According to r2SCAN+rVV10, Cs2Nd2US6 [C2/m] has a total magnetization excluding 4f moments of 0.00 μB per formula unit.
At the r2SCAN meta-GGA level, CoNd2BaS5 [I4/mcm, no. 140] shows a total magnetization excluding 4f moments of 0.00 μB per formula unit.
At the r2SCAN meta-GGA level, Tl$_3$Tb$_5$ [I4/mcm] shows a total magnetization excluding 4f moments of 1.11 μB per formula unit, a magnetisation excluding the 4f contribution of 0.056 T and a Fermi-level spin polarization in percent (4f moments excluded) of 56.
According to r2SCAN meta-GGA, Fe$_2$DySiC [Cmcm] has a total magnetization excluding 4f moments of 0.00 μB per formula unit.
At the r2SCAN+rVV10 level, K3Tb3PaS8 [R-3m] shows a total magnetization excluding 4f moments of 1 μB per formula unit and a magnetisation excluding the 4f contribution of 0.028 T.
At the r2SCAN meta-GGA level, IrSm$_6$O$_{12}$ [R-3] shows a total magnetization excluding 4f moments of 0.00 μB per formula unit.
According to r2SCAN+U, perovskite holmium chromite has a total magnetization excluding 4f moments of 0.00 μB per formula unit.
According to r2SCAN meta-GGA, In$_4$Pd$_2$Tb$_5$ [Pbam] has a total magnetization excluding 4f moments of 0.26 μB per formula unit, a magnetisation excluding the 4f contribution of 0.011 T and a Fermi-level spin polarization in percent (4f moments excluded) of 9.
At the r2SCAN meta-GGA level, DyNi9In2 [P4/mbm] shows a total magnetization excluding 4f moments of 0.00 μB per formula unit.
At the r2SCAN+U level, Mn$_2$Dy$_5$O$_{12}$ [C2/m] (remark: 4f levels left out) shows a total magnetization excluding 4f moments of 5 μB per formula unit, a magnetisation excluding the 4f contribution of 0.24 T and a Fermi-level spin polarization in percent (4f moments excluded) of 98.
At the r2SCAN+U level, DyMnO$_3$ (dysprosium manganite) [P6$_3$cm] shows a total magnetization excluding 4f moments of 1.33 μB per formula unit and a magnetisation excluding the 4f contribution of 0.25 T.
According to r2SCAN meta-GGA, Tm3Ni13B2 [P6/mmm] has a total magnetization excluding 4f moments of 0.00 μB per formula unit.
According to r2SCAN+rVV10, K2Sm2PaSe6 [C2/m] has a total magnetization excluding 4f moments of 1 μB per formula unit and a magnetisation excluding the 4f contribution of 0.033 T.
According to r2SCAN+U, zircon-type neodymium chromate(V) has a total magnetization excluding 4f moments of 0.00 μB per formula unit.
At the r2SCAN meta-GGA level, SmMnSi [P4/nmm] shows a total magnetization excluding 4f moments of 0.00 μB per formula unit.
At the r2SCAN meta-GGA level, Fe$_3$Tb$_4$B$_6$ [C2/m] shows a total magnetization excluding 4f moments of 0.00 μB per formula unit.
According to r2SCAN+U, Mn$_4$Cu$_3$DyO$_{12}$ [Im-3] (remark: 4f levels left out) has a total magnetization excluding 4f moments of 10.00 μB per formula unit, a magnetisation excluding the 4f contribution of 0.61 T and a Fermi-level spin polarization in percent (4f moments excluded) of 100.
According to r2SCAN+U+rVV10, MnErCsCl$_6$ [P312] has a total magnetization excluding 4f moments of 5 μB per formula unit and a magnetisation excluding the 4f contribution of 0.20 T.
According to r2SCAN+rVV10, K2Sm2NpSe6 [C2/m] has a total magnetization excluding 4f moments of 0.00 μB per formula unit.
According to r2SCAN meta-GGA, Pr2Ir2O7 [Fd-3m] has a total magnetization excluding 4f moments of 0.00 μB per formula unit.
At the r2SCAN meta-GGA level, TcTb$_6$O$_{12}$ [R-3] shows a total magnetization excluding 4f moments of 1 μB per formula unit and a magnetisation excluding the 4f contribution of 0.045 T.
At the r2SCAN meta-GGA level, DyFeSi [P4/nmm] shows a total magnetization excluding 4f moments of 0.00 μB per formula unit.
At the r2SCAN meta-GGA level, NdVGe3 [P63/mmc] shows a total magnetization excluding 4f moments of 0.00 μB per formula unit.
According to r2SCAN+rVV10, CsDyMnS3 [Cmcm] has a total magnetization excluding 4f moments of 0.00 μB per formula unit.
According to r2SCAN meta-GGA, OsHoSr$_2$O$_6$ [C2/m] has a total magnetization excluding 4f moments of 0.00 μB per formula unit.
At the r2SCAN meta-GGA level, GaCu$_2$SmSr$_2$O$_7$ [Ima2] shows a total magnetization excluding 4f moments of 0.00 μB per formula unit.
At the r2SCAN meta-GGA level, Fe$_2$Tm$_3$Ge$_3$ [Cmcm] shows a total magnetization excluding 4f moments of 0.37 μB per formula unit, a magnetisation excluding the 4f contribution of 0.028 T and a Fermi-level spin polarization in percent (4f moments excluded) of 10.
At the r2SCAN meta-GGA level, Al$_7$Co$_6$Pr$_7$ [P4/mbm] shows a total magnetization excluding 4f moments of 0.00 μB per formula unit.
According to r2SCAN meta-GGA, Ga$_4$Sm$_9$ [I4/m] has a total magnetization excluding 4f moments of 0.00 μB per formula unit.
According to r2SCAN+U, Cu3DyO8Pb2Sr2 [P4/mmm] has a total magnetization excluding 4f moments of 0.00 μB per formula unit.
At the r2SCAN meta-GGA level, Al$_8$Cr$_4$Sm [I4/mmm] shows a total magnetization excluding 4f moments of 0.00 μB per formula unit.
According to r2SCAN+U, DyNiSO$_7$H$_3$ [Pnma] has a total magnetization excluding 4f moments of 0.00 μB per formula unit.